[ωB97M-V//ωB97X-D3(BJ)] gas-phase dissociative electron attachment e⁻ + BMe(NMe2)2 → B(NMe2)2⁻ + CH3 (remark: not checked against measurements): thermodynamic energy threshold E_thr at 0 K = 4.38 eV
[transition-state theory with Eckart tunneling on r2SCAN-D4//ωB97X-D3(BJ)] gas-phase ligand exchange Mo(CH2CHCH2)Cp(CO)2 + SiH2Cl2 → MoCpCl(CO)2 + SiH2ClCH2CHCH2 (remark: not checked against measurements; part of the path wasn't followed, so the barrier may be higher): base-10 logarithm of the limiting high-pressure rate constant k∞ in cm³ molecule⁻¹ s⁻¹ at 100 °C = -36.1, base-10 logarithm of the limiting high-pressure rate constant k∞ in cm³ molecule⁻¹ s⁻¹ at 200 °C = -31.7, base-10 logarithm of the limiting high-pressure rate constant k∞ in cm³ molecule⁻¹ s⁻¹ at 300 °C = -28.9, base-10 logarithm of the limiting high-pressure rate constant k∞ in cm³ molecule⁻¹ s⁻¹ at 400 °C = -26.8
[r2SCAN on r2SCAN+rVV10 geometries] bare Si(100) in the p(2×2) buckled-dimer reconstruction, surface Si atom (bonded to 3 Si, and to O of the adsorbate; 0.4 Å below the adsorbate-free surface's top heavy atom) beside intact adsorbed W(CO)6, θ = 0.85 nm⁻² (remark: at best metastable, as a reacted form is lower): ground-state Bader charge of Si = 0.13 e, q_Bader(Si) with the core hole (hole charge included) = -0.59 e
[r2SCAN ΔSCF on r2SCAN+rVV10 geometries] α-cristobalite SiO2(101) with 4.9 single silanols per nm², C atom (in C6H17N2OZr; bonded to 3 H and N; C-N 1.44 Å) of the adsorbed product of the step O-Zr(NEtMe)3* + H2O → O-Zr(NEtMe)2(OH)* + HNEtMe (earlier: Zr(NEtMe)4 binds at O-H and loses NEtMe as HNEtMe), coverage 0.61 per nm² (remark: its lab check passed, but had no case like this; the product may have lower forms): C 1s binding energy (referenced to the vacuum level of the adsorbate-free surface, calibrated to one measured line) = 290.69 eV
[ωB97M-V//ωB97X-D3(BJ)] GeCl2(NH2)⁻ + NH2 channel of dissociative attachment to GeCl2(NH2)2 in the gas phase (remark: not checked against measurements): thermodynamic energy threshold E_thr at 0 K = 0.46 eV
[r²SCAN] Ni2HfSi2 (I4/mmm, No. 139), r2SCAN-relaxed structure: average Fermi velocity = 5.98 ×10⁵ m/s
[ωB97M-V/SMD//B3LYP-D4] Sc–O bond cleavage in Sc(OH)2(H2O)-OSc(OH)2(H2O) (a cluster model of Sc2O3) by HCl in aqueous solution, 1 M pre-complexed etchant, +3 explicit H2O, new metal-ligand bond forms first (remark: this method missed its lab check; the change with temperature is unreliable; the metal has fewer neighbors than in many solids, so may react far more easily than its film; the metal may hold too few waters; ωB97M-V's barriers on metals are below measured ones; forms with a further bridge, which can be much lower, were left out): ΔG‡ at 80 °C (maximum rise in G from the reactants or any prior minimum) = 72.6 kJ mol⁻¹, log10(k_Eyring/s⁻¹) per bond at 80 °C with 1 mol/L pre-associated etchant = 2.1
[rev-vdW-DF2] CH3 adsorbed on the CH-precovered (6.4 nm⁻²), Al/Ni-terminated NiAl(110) surface, supercell area of 0.94 nm² (remark: the layer rearranges into a lower form than its reference): minimum adsorbate–surface C–Ni distance = 2.24 angstrom, minimum adsorbate–surface C–Al distance = 2.24 angstrom, maximum C–H bond distance in the adsorbate = 1.11 angstrom
[transition-state theory on RPBE with PBEsol's prefactor] one adsorbed Mo atom at a step along the close-packed direction of Mo(110) with an alternating Mo–Ti edge (remark: the same calculation in r2SCAN+rVV10 missed its lab check on barriers; the adatom is metastable, as it's lower once it enters or rearranges the surface; the added element's arrangement is assumed): Γ_edge per path for hops along the step foot at 25 °C = 3.4 s⁻¹, Γ_edge per path for hops along the step foot at 100 °C = 820 s⁻¹, Γ_edge per path for hops along the step foot at 250 °C = 430000 s⁻¹, Γ_edge per path for hops along the step foot at 400 °C = 1.4e+07 s⁻¹
[r²SCAN] amorphous-phase InGaZnO4, O atom (bonded to 2 Ga and 2 Zn; to 2 Ga and 1 Zn without the defect; 3.40 Å from the defect) at interstitial H (charge +1; as a hydroxyl; nearest metals Zn at 2.5 Å, In at 2.6 Å, Ga at 3.0 Å, In at 3.0 Å and In at 3.2 Å) (remark: not checked against measurements; a learned potential made the glass; includes a lasting rearrangement of the glass; without the cell's charged background, about 0.2 eV higher per unit of positive charge; with the core hole its sign may differ): O 1s binding energy shift in the initial-state approximation, relative to the O mean in the pristine film = 0.64 eV, initial-state O 1s core-level shift (CLS) from the same atom's binding energy in the pristine structure = 0.66 eV
[RPBE on rescaled r2SCAN geometries] ruthenium aluminide (Pm-3m, No. 221), self-supporting film (orientation (100), thickness 0.75 nm), 5-atomic-layer slab, Al termination on both surfaces, ordered N overlayer adsorbed on the upper one at a coverage of 5.6 atoms/nm², 300 K, current ∥ [010] (remark: not checked against measurements): ballistic conductance per unit width = 6.56 G₀/nm, area-specific ballistic conductance G_bal/A = 0.673 ×10¹⁵ S/m², per-area ballistic conductance ratio (G/A)/(G/A)_bulk = 0.543, CRTA conductivity divided by the bulk value at identical τ = 0.539, ballistic conductance normalized to the clean-film value in the same crystallographic direction = 1.38
[r2SCAN-D4/SMD//B3LYP-D4] reaction of CH3C(O)OOH with SiH(NH2)3 in water to give CH3COOH and Si(OH)(NH2)3, in pure water, 1 M undissociated molecules, continuum solvation only (remark: checked against only a few measurements): ΔrG(25 °C) = -437.4 kJ mol⁻¹
[r2SCAN-D4//ωB97X-D3(BJ)] gas-phase dissociative electron attachment e⁻ + ZnCl(hfac) → Zn(hfac)⁻ + Cl, hfac: hexafluoroacetylacetonato (remark: not checked against measurements): thermodynamic energy threshold E_thr at 0 K = 2.15 eV
[DFT-LDA] perovskite cell of 8 SrHfO3 units with co-substitution of 1 Hf by Sc and 1 O by F, lowest-energy configuration found, zero stress, space group P1, pseudocubic axes a ≤ b ≤ c, single-domain response at 0 K and constant strain (remark: the same calculation in r2SCAN+rVV10 missed its lab check): minimum eigenvalue of the total (electronic + ionic) dielectric tensor = 23.5, middle principal value of the diagonalised static permittivity tensor = 26.1, static dielectric constant εs (largest principal component) = 27.5
[r2SCAN ΔSCF] a-InGaZnO (In:Ga:Zn = 5:1:6), O atom (of a hydroxyl; neighbours Zn at 2.03 Å (which has 4 O), In at 2.25 Å (6 O), In at 2.33 Å (6 O); H at 0.971 Å; 0.97 Å from the defect) at interstitial H (charge +1; as a hydroxyl; nearest metals Zn at 2.4 Å, Zn at 2.6 Å, In at 2.7 Å, In at 2.9 Å and Zn at 3.0 Å) (remark: a learned potential made the glass; without the cell's charged background, about 0.2 eV higher per unit of positive charge): O 1s chemical shift in binding energy, referenced to the average of all O sites in the defect-free film = 2.00 eV
[r²SCAN] amorphous ternary oxide containing gallium and zinc in a mole ratio of 1 to 2, O atom (bonded to 2 Ga and 1 Zn; to 2 Ga and 2 Zn without the defect; 2.26 Å from the defect) at an O vacancy holding two H (charge +2; as one H on metal and a hydroxyl; the missing O was bonded to 1 Ga and 3 Zn; nearest metals Ga at 1.9 Å, Zn at 1.9 Å, Zn at 2.1 Å, Zn at 2.8 Å and Zn at 3.3 Å) (remark: such values missed their lab check; a learned potential made the glass; the sign means little, as η is near 1): ¹⁷O QCC (C_Q) = 3.65 MHz, asymmetry ηQ of the quadrupole coupling tensor = 0.93